Simulation summary

[r²SCAN+D4] BeHgS₂ (R3m), (112̄0)-oriented surface, 5.6 Å thin film: CBM depth below vacuum = 4.1 eV
[vdW-DF3-opt2] Al₅NAs₄ (Cm), (0 1 0)-oriented surface, 3.8 Å thin film: CBM depth below vacuum = 3.7 eV
[r2SCAN] ordered AlP₀.₅As₀.₅ (Pmn2₁), (1 0 0)-oriented surface, 9.8 Å thin film: CBM depth below vacuum = 3.7 eV
[HSE06] Ge2SeTe, sheet, under +0.75% of biaxial strain in its plane: CBM depth below vacuum = 3.4 eV
[r2SCAN] arsenopyrite-type FeAsTe, (1 1 0)-oriented surface, 8.2 Å thin film: CBM depth below vacuum = 4.7 eV
[r2SCAN] orthorhombic-I HfO2 (Pbca), (010) surface, 15.0 Å film: CBM depth below vacuum = 3.1 eV; vs measured: HfO2 (phase not stated): electron affinity = 2.7 eV
[SCAN+rVV10] ZnB2C8N8 (P-3m1), sheet, 2 layers: CBM depth below vacuum = 4.8 eV
[HISS] GdTe₂ (P4/nmm), (1 0 0)-oriented surface, 8.8 Å thin film: CBM depth below vacuum = 4.6 eV
[HSE06] Ba₂CoN₂, slab cut parallel to the (001) plane, ~13 Å thick, indexed on the ordered crystal's axes, outermost N replaced by C: CBM depth below vacuum = 1.5 eV
[optPBE-vdW] SrAg₂Te₂ (C2/c), (1 1 0)-oriented surface, 9.7 Å thin film: CBM depth below vacuum = 3.7 eV
[r2SCAN] In₃NP₂ (Cmc2₁), (1 1 0)-oriented surface, 11.5 Å thin film: CBM depth below vacuum = 4.3 eV
[SOGGA] Al5PAsSb3 (Imm2), (010) surface, 4.2 Å film: CBM depth below vacuum = 3.8 eV
[HISS] Ga₂Te₅ (C2/m), 2D sheet, 2-layer slab: CBM depth below vacuum = 4.0 eV
[HSE06] CdHg2Zn2S5 (R3m), (11-20) surface, 4.0 Å film: CBM depth below vacuum = 3.6 eV
[r2SCAN] HgZn3Se4 (P3m1), (11-20) surface, 8.1 Å film: CBM depth below vacuum = 4.0 eV
[HSE12] ordered PbSe₀.₅Te₀.₅ (Pmmn), (1 0 0)-oriented surface, 8.8 Å thin film: CBM depth below vacuum = 3.5 eV